First-principles data

crystal; symmetry; functional; shear elastic modulus [GPa]; Young's modulus (Y) [GPa]
FeCo4Ge; C2/m; r2SCAN; 89; 230
ordered Mg0.5Cd0.5O; R-3m; r2SCAN; 77; 198